Computed values

Calculations on cubic LiAu7 [Fm-3m] with r2SCAN yield a bulk modulus K of 134 GPa.